Computed values

* amorphous InGaZnO4 (cooled at 270 K/ps), O atom (bonded to 2 Ga and 2 Zn; 2.70 Å from the defect) at an O vacancy (charge 0; the missing O was bonded to 1 In and 3 Zn; nearest metals In at 1.4 Å, Zn at 1.7 Å, Zn at 2.1 Å, Zn at 2.4 Å and Ga at 3.7 Å): r²SCAN (remark: such values missed their lab check; a learned potential made the glass) quadrupole coupling C_Q of ¹⁷O -2.53 MHz, field-gradient asymmetry η 0.77